vanadium dioxide(R)
functional: PBEsol
lowest optical phonon at the zone centre (negative if imaginary): -244.1 cm⁻¹

Mg2CdZnO4 (P4/mmm)
functional: PBE
lowest optical phonon at the zone centre (negative if imaginary): 111.5 cm⁻¹

Mo2W2Ge3Si5 (Pm, No. 6)
functional: MACE-MPA-0 (machine-learned potential)
lowest optical phonon at the zone centre (negative if imaginary): 123.8 cm⁻¹

LiNbO3-type manganese metastannate
functional: rigid-ion Morse (force field)
lowest optical phonon at the zone centre (negative if imaginary): 132.1 cm⁻¹

BiSn (I-4m2, No. 119), +3.6% biaxial strain in the (100) plane, other dimensions held
functional: PET-OMat-S (machine-learned potential)
lowest optical phonon at the zone centre (negative if imaginary): 34.78 cm⁻¹

1T-tantalum diselenide, -3% biaxial strain in the (0001) plane
functional: r2SCAN+rVV10
lowest optical phonon at the zone centre (negative if imaginary): 159.2 cm⁻¹

LiPdGa2 (Fm-3m)
functional: SevenNet-l3i5 (machine-learned potential)
lowest optical phonon at the zone centre (negative if imaginary): 110.4 cm⁻¹

TaYC2 (R-3m, No. 166)
functional: PET-MAD-S 1.6 (machine-learned potential)
lowest optical phonon at the zone centre (negative if imaginary): 100.2 cm⁻¹

rutile stannic oxide (P4_2/mnm, No. 136)
functional: PBE
lowest optical phonon at the zone centre (negative if imaginary): 110.2 cm⁻¹

AlGa2InP4 (Amm2, No. 38), -3% biaxial strain in the (100) plane
functional: PBEsol
lowest optical phonon at the zone centre (negative if imaginary): 53.88 cm⁻¹

ordered Ga0.5Al0.5P (P-4m2, No. 115), +2% biaxial strain in the (001) plane
functional: PBE
lowest optical phonon at the zone centre (negative if imaginary): 125.7 cm⁻¹
mean electronic relative permittivity: 9.503
long-wavelength refractive index (mean over directions): 3.083

BN (boron nitride) (Fmm2, No. 42)
functional: LDA
lowest optical phonon at the zone centre (negative if imaginary): 729.6 cm⁻¹

InAs (indium(III) arsenide), +2.25% biaxial strain in the (110) plane, other dimensions held
functional: GFN1-xTB (tight binding)
lowest optical phonon at the zone centre (negative if imaginary): 208.7 cm⁻¹

TiS2 (titanium(IV) sulfide) (P-3m1, No. 164), on the lattice of TiSe2
functional: PBE+D3(BJ)
lowest optical phonon at the zone centre (negative if imaginary): 92.35 cm⁻¹

Si5C7 (Amm2, No. 38)
functional: LDA
lowest optical phonon at the zone centre (negative if imaginary): -171.0 cm⁻¹

SrMg2CO (P3m1), -2.4% biaxial strain in the (10-10) plane, other dimensions held
functional: SevenNet-0 (machine-learned potential)
lowest optical phonon at the zone centre (negative if imaginary): 142.1 cm⁻¹

t-hafnium dioxide, +1% uniaxial strain along [001]
functional: PBEsol
lowest optical phonon at the zone centre (negative if imaginary): 89.78 cm⁻¹

Ge2SSe, sheet, +2% biaxial strain in its plane
functional: PBE
remark: doubtful: it relaxed to a cell whose proportions differ from the given one's by over 8%
lowest optical phonon at the zone centre (negative if imaginary): 75.81 cm⁻¹

CaMgCl4 (C2/m), -1% uniaxial strain along [010]
functional: PET-OMAD-S+D3(BJ) (machine-learned potential)
lowest optical phonon at the zone centre (negative if imaginary): 75.05 cm⁻¹

ordered Ge0.5Si0.5C (P3m1, No. 156), +1.2% biaxial strain in the (11-20) plane
functional: GFN1-xTB (tight binding)
lowest optical phonon at the zone centre (negative if imaginary): 182.8 cm⁻¹

LiH2OCl (Cmcm, No. 63), -0.75% biaxial strain in the (100) plane
functional: PET-OMat-S (machine-learned potential)
lowest optical phonon at the zone centre (negative if imaginary): -36.48 cm⁻¹

Rh3Cr (Pm-3m, No. 221)
functional: MACE-MPA-0 (machine-learned potential)
lowest optical phonon at the zone centre (negative if imaginary): 159.8 cm⁻¹

TiSiO4 (titanium orthosilicate) (Cmmm, No. 65)
functional: rigid-ion Morse (force field)
lowest optical phonon at the zone centre (negative if imaginary): 38.62 cm⁻¹

L12 Cu3Au (Pm-3m, No. 221), +1% uniaxial strain along [001]
functional: AM05
lowest optical phonon at the zone centre (negative if imaginary): 129.8 cm⁻¹

Pb2TlIr2 (P-3m1, No. 164)
functional: PBEsol
lowest optical phonon at the zone centre (negative if imaginary): 66.45 cm⁻¹

MoWS2Te2 (P-6m2, No. 187), +0.75% shear strain between [11-20] and [0001]
functional: MACE-MPA-0+D3(BJ) (machine-learned potential)
lowest optical phonon at the zone centre (negative if imaginary): 16.07 cm⁻¹

MoTiN2 (P3m1, No. 156)
functional: PET-OMat-S (machine-learned potential)
lowest optical phonon at the zone centre (negative if imaginary): 121.7 cm⁻¹

V3Si (trivanadium silicide) (Fm-3m, No. 225)
functional: PBEsol
lowest optical phonon at the zone centre (negative if imaginary): 181.2 cm⁻¹

SnTiS2Se2, isolated sheet
functional: PET-OMat-S (machine-learned potential)
lowest optical phonon at the zone centre (negative if imaginary): -110.4 cm⁻¹

FeTeS (Pmn2_1, No. 31)
functional: PET-OMat-S+D3(BJ) (machine-learned potential)
lowest optical phonon at the zone centre (negative if imaginary): 115.1 cm⁻¹

SnTiBa2O6 (Pmm2, No. 25), +1% biaxial strain in the (001) plane
functional: PBE
lowest optical phonon at the zone centre (negative if imaginary): -258.5 cm⁻¹
mean electronic relative permittivity: 5.252
long-wavelength refractive index (mean over directions): 2.292

LaRu2As2 (I4/mmm)
functional: PBEsol
lowest optical phonon at the zone centre (negative if imaginary): 98.05 cm⁻¹